1. AgCuPdSn (space group R3m), at the lattice parameters of AgCuNiSn: AM05 N(E) within ~0.2 eV of E$_{F}$ 0.306 states/eV per atom
2. ZrScInC (space group P$\bar{6}$m2): DFT (PBEsol) N(E) within ~0.2 eV of E$_{F}$ 0.608 states/eV per atom